Within r2SCAN ΔSCF on r2SCAN+rVV10 geometries, a surface Co atom (bonded to 7 Si, and to S of the adsorbate; 0.3 Å below the adsorbate-free surface's top heavy atom) beside intact adsorbed H2S on clean Si-Co-Si trilayer-terminated CoSi<sub>2</sub>(111) (coverage = 0.91/nm2) (remark: its lab check passed, but had no case like this; at best metastable, as a reacted form is lower) is found to have a Co 2p3/2 CLS relative to the substrate component of -0.15 eV, an initial-state contribution to the Co 2p3/2 core-level shift relative to the substrate peak of 0.03 eV and a final-state contribution to the Co 2p3/2 core-level shift relative to the substrate peak of -0.18 eV. Within PBEsol ΔSCF on r2SCAN+rVV10 geometries, a Co atom (bonded to 7 C, and to Al of the surface) of intact adsorbed CoCp(CO)2 on clean (110) surface of NiAl (coverage = 1.08/nm2) (remark: not checked against measurements; less sure for a transition metal in a compound) is found to have a core-level Co 2p3/2 binding-energy shift (relative to Co bonded to 7 C in gaseous CoCp(CO)2, after adding the adsorbate-free surface's work function) of -2.53 eV. Within r2SCAN ΔSCF on r2SCAN+rVV10 geometries, a surface Co atom (bonded to H and 9 Co; level with the adsorbate-free surface's top heavy atom; one of 3 alike) beside reacted SiH2I2 (split into SiH (on Co), H (on Co) and 2 × I (on Co)) on bare Co(0001) (coverage 1.19 per nm²) (remark: its lab check passed, but had no case like this; other products may be lower; about the mean of a spin-split line) is found to have a Co 2p3/2 CLS relative to the substrate component of -0.05 eV, an initial-state contribution to the Co 2p3/2 core-level shift relative to the substrate peak of -0.03 eV and a final-state contribution to the Co 2p3/2 core-level shift relative to the substrate peak of -0.02 eV. A Co atom (bonded to 5 C, and to 3 Ir of the surface) of intact adsorbed CoCp2 on bare Ir(111) (coverage 0.98 per nm²) was studied in PBEsol ΔSCF on r2SCAN+rVV10 geometries (remark: not checked against measurements; partly dissociated, with a bond stretched by over 18%; less sure for a transition metal in a compound), where its core-level Co 2p3/2 binding-energy shift (relative to Co bonded to 7 C in gaseous CoCp(CO)2, after adding the adsorbate-free surface's work function) equals -2.22 eV. Within r2SCAN ΔSCF on r2SCAN+rVV10 geometries, a Co atom (bonded to 5 C and Co; one of 2 alike) of intact adsorbed dicobalt hexacarbonyl tert-butylacetylene on bare a-InGaZnO<sub>4</sub> surface (coverage = 0.86/nm2) (remark: not checked against measurements; one small patch, and a learned potential made the glass; less sure for a transition metal in a compound) is found to have a core-level Co 2p3/2 binding-energy shift (relative to Co bonded to 5 C and Co in gaseous CCTBA) of -0.13 eV, an initial-state part of the Co 2p3/2 shift (relative to Co bonded to 5 C and Co in gaseous CCTBA) of 0.74 eV and a final-state (screening) part of the Co 2p3/2 shift (relative to Co bonded to 5 C and Co in gaseous CCTBA) of -0.87 eV. A Co atom (bonded to 7 C) of intact adsorbed CoCp(CO)2 on bare α-Al2O3(0001) (coverage 0.73 per nm²) was studied in r2SCAN ΔSCF on r2SCAN+rVV10 geometries (remark: not checked against measurements; less sure, as electrons probably drifted into a level that the hole pulls down; less sure for a transition metal in a compound), where its core-level Co 2p3/2 binding-energy shift (relative to Co bonded to 7 C in gaseous CoCp(CO)2) equals 0.58 eV and its final-state (screening) part of the Co 2p3/2 shift (relative to Co bonded to 7 C in gaseous CoCp(CO)2) equals -1.02 eV. Within r2SCAN ΔSCF on r2SCAN+rVV10 geometries, a Co atom (bonded to 6 C, and to 2 Al and 2 Ru of the surface) of intact adsorbed CoCp2 on clean (110) surface of RuAl (coverage = 1.00/nm2) (remark: not checked against measurements; partly dissociated, with a bond stretched by over 18%; at best metastable, as a reacted form is lower; less sure for a transition metal in a compound) is found to have a core-level Co 2p3/2 binding-energy shift (relative to Co bonded to 7 C in gaseous CoCp(CO)2, after adding the adsorbate-free surface's work function) of -3.13 eV, an initial-state part of the Co 2p3/2 shift (relative to Co bonded to 7 C in gaseous CoCp(CO)2, after adding the adsorbate-free surface's work function) of -0.05 eV and a final-state (screening) part of the Co 2p3/2 shift (relative to Co bonded to 7 C in gaseous CoCp(CO)2, after adding the adsorbate-free surface's work function) of -3.08 eV. Within r2SCAN ΔSCF on r2SCAN+rVV10 geometries, a Co atom (bonded to 6 C, and to Si of the surface) of intact adsorbed CoCp(CO)2 on bare Si(100), with buckled dimers (p(2×2)) (coverage 0.85 per nm²) (remark: not checked against measurements; partly dissociated, with a bond stretched by over 18%; less sure, as electrons probably drifted into a level that the hole pulls down; less sure for a transition metal in a compound) is found to have a core-level Co 2p3/2 binding-energy shift (relative to Co bonded to 7 C in gaseous CoCp(CO)2) of -0.33 eV and a final-state (screening) part of the Co 2p3/2 shift (relative to Co bonded to 7 C in gaseous CoCp(CO)2) of -2.06 eV.